DFT results

transition-state theory on rev-vdW-DF2//r2SCAN+rVV10 predicts that the reaction Ru(tmm)(CO)3 → C7H5O3Ru* + H* (by C-H scission; Ru(tmm)(CO)3 = tricarbonyl(trimethylenemethane)ruthenium) at a full inhibitor layer of butylphosphonic acid (bound by BuPO3H2 → PC4H10O3* + ½ H2; 5.4 per nm²), less one molecule per cell, on bare W(110) slab (1.48 nm² supercell, gas pressure 10 Pa) (remark: not checked against measurements; an unconfirmed saddle; assumes that the H is carried off; the reference layer relaxed to a lower form; with estimated vibrations) has a log10(net TOF / s⁻¹) at 150 °C, without competing reactions of -21.8, a log10(net TOF / s⁻¹) at 250 °C, without competing reactions of -18.3 and a log10(net TOF / s⁻¹) at 350 °C, without competing reactions of -15.9.
LAK on r2SCAN geometries gives an In atom (bonded to 6 O; 3.83 Å from the defect) at an O vacancy holding one H (charge +1; as H on metal; the missing O was bonded to 1 In, 1 Ga and 2 Zn; nearest metals Ga at 1.9 Å, Zn at 2.0 Å, In at 2.1 Å, Zn at 2.6 Å and Ga at 3.5 Å) in a-InGaZnO₄ (cooling rate 270 K/ps) (remark: such values missed their lab check, which had only other elements; a learned potential made the glass) a quadrupole coupling constant C_Q of ¹¹⁵In of -217 MHz.
HSE06 hybrid DFT predicts that a Nᵢ center in HZO (HfZrO₄) (Pc) (polar orthorhombic phase, Hf and Zr in alternate (001) planes, charge 0, spin 1/2, about C1 symmetry, nucleus: O with 2 Hf at 2.06 to 2.16 Å and 1 Zr at 2.11 Å, 2.59 Å from the atom with the most spin) has a ¹⁷O HFC principal value Aii (lowest in magnitude) of -10.3 MHz, a principal component of A(¹⁷O) with the second-largest magnitude of -10.4 MHz, a ¹⁷O principal hyperfine coupling constant (largest in magnitude) of -24.9 MHz and a core contribution to the ¹⁷O Fermi contact term of 3.70 MHz.
rev-vdW-DF2 on r2SCAN+rVV10 geometries predicts that the reaction Si-N + H2 → Si-H + H-N of one molecule with one Si-N bond in a-SiCN:H with 39 at.% H (modeled as Si₃₆N₂₂C₂₈H₅₄) (at one representative 1.73 Å Si–N bond, attacked Si coordinated by 2 N and 2 C, leaving N by 1 H and 2 Si at 121° and 123° to that bond) (remark: not checked against measurements; the glass is a bond-switching model) has a relative energy ΔE of the reactant complex (free gas + empty glass = 0) of -0.04 eV.
ωB97M-V/SMD//B3LYP-D4 predicts that the aqueous cleavage of the Hf-O bond of Hf(OH)3-OZr(OH)3 (a cluster model of doped or mixed HfO2) by HF2⁻ (3 additional explicit water molecules, 1 M etchant, pathway in which the metal first binds the incoming group) (remark: this method missed its lab check; includes the metal's uptake of water; the metal may hold too few waters; forms with a further bridge, which can be much lower, were left out) has an electronic energy of the third intermediate relative to the separated reactants (with the bond whole and a new group other than water on the metal) of -223.2 kJ/mol, an electronic energy ΔE of transition state 4 (Hf–O bond rupture) referenced to the free reactants of -166.8 kJ mol⁻¹ and an Eel(product complex) − Eel(separated reactants) of -200.4 kJ mol⁻¹.
r2SCAN+rVV10 predicts that a surface Cu atom (bonded to 9 Cu, and to Cl of the adsorbate; level with the adsorbate-free surface's top heavy atom; one of 6 alike) beside reacted SOCl2 (split into OS (on Cu) and 2 × Cl (on Cu)) on bare Cu(111) (coverage 1.14 per nm²) (remark: other products may be lower) has a min. Cu-Cu bond distance of 2.47 Å, a longest Cu–Cu bond of 2.57 Å and a Cu(surface)-Cl(adsorbate) bond distance of 2.33 Å.
rev-vdW-DF2 predicts that solid Ga(C₂H₇N)H₃ (SMILES of C₂H₇N: CNC) (crystal of discrete molecules packed in C2/c, 4 f.u. in the primitive cell) (remark: this method missed its lab check on differences between like compounds; probably too high, as the crystal has no thermal expansion or disorder) has an entropy of sublimation at 298 K and 1 bar of 179 J/(mol K).
ωB97M-V/SMD//B3LYP-D4 predicts that the fourth transition state in the aqueous cleavage of the Si-N bond of Si(NH2)3-NHSi(OH)3 (a cluster model of silicon nitride) by H3PO4 (3 further explicit waters, etchant at 1 mol/L, associative path; at this point: Si-N breaks) has a WBI(Si–N_leaving) of 0.14, an IAO net charge q(Si) of the central atom of 1.80 e and a q_IAO(leaving N) of -1.02 e.